Computed values

- Sc3ZnAl3Si2 (#189), substitutional gold on the zinc site, x_Au = 25%: r2SCAN+SOC density of states within about 0.4 eV of the Fermi energy 0.465 states/eV per atom
- La2ScFeO6 (#2), neutral oxygen monovacancy (site 2 of 3), supercell size: 30 atoms: PBEsol (remark: not the ground state) calculated electronic gap between occupied and empty levels 0.000 eV
- GeSi5 (R32), (0001) surface, 12.7 Å film, hydrogen-capped: TASK calculated Eg^dir 1.901 eV
- HfTi2O (#65), (100) surface plane, 4.6-Å-thick slab: PBEsol surface energy per unit area 2.01 J m-2